First-principles data

1. α-HNaO, input structure in space group P21/m: PBE0 (remark: doubtful: it includes the strain energy of another functional's geometry) total energy with respect to the Cmcm structure 0.020 meV/atom
2. sodium copper oxide (NaCuO2) (P4/mmm, no. 123): TPSS (remark: doubtful: it includes the strain energy of another functional's geometry) total energy with respect to the Cmcm structure 234.7 meV/atom
3. Ge-II: r²SCAN (remark: doubtful: it includes the strain energy of another functional's geometry) total energy with respect to the Cmcm structure 250.5 meV/atom
4. gold oxide (AuO2) (I41/amd, no. 141): r²SCAN (remark: doubtful: it includes the strain energy of another functional's geometry) total energy with respect to the Cmcm structure 30.75 meV/atom
5. rock-salt PbSe (Fm-3m, no. 225): PET-MAD-S 1.6 (machine-learned potential) (remark: doubtful: it includes the strain energy of another functional's geometry) total energy with respect to the Cmcm structure -40.26 meV/atom
6. cubic AlLaO3: LDA (remark: doubtful: it includes the strain energy of another functional's geometry) total energy with respect to the Cmcm structure -107.1 meV/atom
7. CrHO2 (Pmn21, no. 31): r2SCAN+rVV10 (remark: not the ground state; doubtful: it includes the strain energy of another functional's geometry) total energy with respect to the Cmcm structure -45.87 meV/atom
8. hafnium silicide (HfSi2) (Fm-3m, no. 225): LDA (remark: doubtful: it includes the strain energy of another functional's geometry) total energy with respect to the Cmcm structure 954.5 meV/atom
9. cubic O3SrZr: vdW-DF total energy with respect to the Cmcm structure 32.77 meV/atom
10. cubic SnTe: optB88-vdW total energy with respect to the Cmcm structure -31.00 meV/atom